We ran hybrid DFT (HSE06) on Ta migration by the interstitial mechanism in ZnO (P63mc) (wurtzite, charge +3) (remark: In r2SCAN a form with the displaced host atom further from the guest, or the host further rearranged, lies up to 0.6 eV below the lowest compact form; In r2SCAN, at the highest saddle, a mostly filled level lies 0.18 eV above the host's conduction edge, so with that method's gap the defect may not hold this charge there) and found that its (0 0 1) in-plane migration barrier is 1.48 eV.